First-principles data

crystal, case, method, remark, result
a parallel bilayer of GaSe-type InS on SnSe2 in AbC AbbA stacking, "sites lettered from the bottom, anions in capitals, strained to a common lattice", rev-vdW-DF2, not checked against measurements; sensitive to the choice of valence shells, vertical separation between the closest atomic planes of neighboring layers 2.939 Å
a bilayer of H-WSTe (Te-W-S from the bottom) on H-WSTe (S-W-Te from the bottom) in AbA BaB stacking, "sites lettered from the bottom, anions in capitals", rev-vdW-DF2, not checked against measurements; sensitive to the choice of valence shells, vertical separation between the closest atomic planes of neighboring layers 3.481 Å
a bilayer of SnSSe (S-Sn-Se from the bottom) on ZrS2 in AbC AcB stacking, "sites lettered from the bottom, anions in capitals, strained to a common lattice", r2SCAN+rVV10, not checked against measurements, vertical separation between the closest atomic planes of neighboring layers 3.026 Å; electrostatic potential difference (vacuum above minus vacuum below) 322.5 mV; interlayer shear mode of rigid layers 18.0 1/cm; rigid-layer compressional mode frequency 34.3 1/cm; electron transfer from the bottom layer to the top layer -0.12 ×10¹² cm⁻²
bilayer of α-In2Se3-type In2Te3 (fourfold side down) in AbBcA BcCaB stacking, "sites lettered from the bottom, anions in capitals", rev-vdW-DF2, "not checked against measurements; rough, as the gap is nearly or fully closed; a layer's own planes slip at some shifts, so it may keep its form only by symmetry; sensitive to the choice of valence shells", vertical separation between the closest atomic planes of neighboring layers 3.029 Å
parallel AbC AbC-stacked bilayer CaBr2 (CdI2-type), "sites lettered from the bottom, anions in capitals", r2SCAN+rVV10, -, vertical separation between the closest atomic planes of neighboring layers 3.157 Å; interlayer shear mode of rigid layers 15.2 1/cm; rigid-layer compressional mode frequency 29.2 1/cm
an antiparallel bilayer of Bi2Te3 in AbCaB CbAcB stacking, "sites lettered from the bottom, anions in capitals", r2SCAN+rVV10, -, vertical separation between the closest atomic planes of neighboring layers 3.094 Å; interlayer shear mode of rigid layers 10.4 1/cm; rigid-layer compressional mode frequency 17.1 1/cm
SnSSe (Se-Sn-S from the bottom) on ZrSe2 bilayer in AbC AbC stacking, "sites lettered from the bottom, anions in capitals, strained to a common lattice", optB86b-vdW, not checked against measurements; sensitive to the choice of valence shells, vertical separation between the closest atomic planes of neighboring layers 2.992 Å
AcBbA BcCaB-stacked bilayer In2S3 (α-In2Se3 structure) with the tetrahedral sides facing each other, "under a vertical pressure of 4 GPa, sites lettered from the bottom, anions in capitals", optB86b-vdW, "not checked against measurements; a layer's own planes slip at some shifts, so it may keep its form only by symmetry", vertical separation between the closest atomic planes of neighboring layers 2.527 Å; electrostatic potential difference (vacuum above minus vacuum below) 21.5 mV; interlayer shear mode of rigid layers 25.9 1/cm; rigid-layer compressional mode frequency 44.1 1/cm; average electrostatic potential at the top-layer atoms relative to the bottom-layer atoms 24.7 mV
AbA BcB-stacked Janus bilayer WSSe (S-W-Se/Se-W-S), "under a vertical pressure of 4 GPa, sites lettered from the bottom, anions in capitals", DFT-LDA, not checked against measurements, vertical separation between the closest atomic planes of neighboring layers 2.809 Å; electrostatic potential difference (vacuum above minus vacuum below) -93.9 mV; interlayer shear mode of rigid layers 26.6 1/cm; rigid-layer compressional mode frequency 44.2 1/cm; valence band splitting at the K point (top two bands) 132 meV; average electrostatic potential at the top-layer atoms relative to the bottom-layer atoms -88.3 mV
bilayer of GaSe-type GaInSe2 (Se-Ga-In-Se from the bottom) on SnSe2 in AbC AbbA stacking, "sites lettered from the bottom, anions in capitals, strained to a common lattice", rev-vdW-DF2, not checked against measurements; sensitive to the choice of valence shells, vertical separation between the closest atomic planes of neighboring layers 2.997 Å
bilayer of WSiGeN4 (N-Ge-N-W-N-Si-N from the bottom) on WSiGeN4 (N-Si-N-W-N-Ge-N from the bottom) in AbBcBbA BcCaCcB stacking, "sites lettered from the bottom, anions in capitals", r2SCAN+rVV10, not checked against measurements, vertical separation between the closest atomic planes of neighboring layers 2.853 Å; electrostatic potential difference (vacuum above minus vacuum below) 91.9 mV; interlayer shear mode of rigid layers 15.9 1/cm; rigid-layer compressional mode frequency 27.6 1/cm; average electrostatic potential at the top-layer atoms relative to the bottom-layer atoms 90.2 mV; electron transfer from the bottom layer to the top layer -1.62 ×10¹² cm⁻²
bilayer of GaSe-type GaInTe2 (Te-Ga-In-Te from the bottom) on GaSe-type GaInTe2 (Te-In-Ga-Te from the bottom) in AbbA BaaB stacking, "sites lettered from the bottom, anions in capitals", DFT-LDA, not checked against measurements, vertical separation between the closest atomic planes of neighboring layers 3.266 Å; interlayer shear mode of rigid layers 12.8 1/cm; rigid-layer compressional mode frequency 23.0 1/cm